[r2SCAN+U] BaCoO₂ in P3₁21: bulk modulus = 91 GPa
[the study of adsorption in HSE06 (starting from r2SCAN's structures)] ZnAlAsSe(112̄0) slab in R3m, slab: large: adsorption energy of O by HSE06 = 0.17 eV, adsorption energy of S by HSE06 = 0.00 eV, adsorption energy of O less that of S by HSE06 = 0.176 eV
[HSE06 hybrid DFT] wollastonite-type CaGeO₃: calculated least direct gap = 5.56 eV, density = 3.66 g/cm³, energy above competing phases = -14 meV/atom; vs experiment: density 3.75 g/cm³ (wollastonite type)
[RPBE] Ta₁₀Al₆B in P3̄1m (remark: +0.84 eV on another face): adsorption energy of H less that of OH by RPBE = 0.51 eV
[r2SCAN+rVV10] tetragonal SrBi₂Ta₂O₉(101) slab (remark: from the mean of two faces 1.4 eV apart; about 0.9 eV more on a face of like energy; the crystal distorts in a learned potential): semilocal electron affinity = 2.97 eV, semilocal ionisation energy = 5.67 eV; vs experiment: SrBi2Ta2O9 (Cmc21): electron affinity 3.4 eV (film, XPS)
[r2SCAN meta-GGA] Al₂SiTe(110) slab in I4̄2d: surface energy = 0.7 J/m2
[the study of a defect in HSE06 (with r2SCAN's lattice and size correction)] beta-Si₃N₄, P_Si: defect's donor level by HSE06, below the conduction-band bottom = 1.71 eV, defect's acceptor level by HSE06, above the valence-band top = 4.06 eV, defect's deepest level by HSE06, from the nearer band edge = 1.71 eV
[r2SCAN meta-GGA] TiFeAl in Amm2: energy of formation = -0.3 eV/atom
[r2SCAN meta-GGA] Hf₈RuTe₆(001) slab in Pmmn: surface energy = 0.6 J/m2
[r2SCAN+rVV10, against HSE06's band edges] CuAu-I ordered InGaAs₂, Ag_Ga: defect's acceptor level, above the valence-band top = 0.12 eV, defect's deepest level, from the nearer band edge = 0.13 eV
[vdW-DF3-opt2] rhombohedral NdOF (remark: 4f moments left out): net moment = 0.0 μB/atom
[band alignment in G0W0 (on r2SCAN's bands)] c-In₂O₃(111) slab: ionisation energy by G0W0 at the most stable face = 8.07 eV; vs experiment: In2O3 (Ia-3): ionisation energy 8.15 eV